First-principles data

surface reaction CCN_ads → CN_ads + C_ads at the Si-terminated (111) surface of CoSi₂ / harmonic transition-state theory on rev-vdW-DF2 (remark: this method missed its lab check on barriers) / log10(k_f/s⁻¹) at 200 °C: 0.6 / log10(k_f/s⁻¹) at 300 °C: 2.7 / log10(k_f/s⁻¹) at 400 °C: 4.2